Ag₂Ni₃NbO₈ (R3̄m, rhombohedral) by PBE+U => volume 12.2 Å³/atom